First-principles data

Compound, Symmetry, Case, Functional, Remark, Total magnetic moment per atom [μB/atom]
Ir7Co, Fm-3m, -, BLYP, -, 0.14
Co2P2O7, C2/m, moments aligned ↑↑↓, PBEsol, -, 0.18
rock-salt CoO, -, +0.8% (110) biaxial strain, PBEsol+SOC, not the ground state, 1.32
BaFePtO6, P-31c, -, HSE06, -, 0.22